vdW-DF2 predicts that Bi6 S2 Se4 Te3 (space group Cm) (remark: doubtful: it includes the strain energy of another functional's geometry) has an energy of mixing from Bi2Se2Te and Bi2S2Te in the R3m structure of 3.979 meV/atom.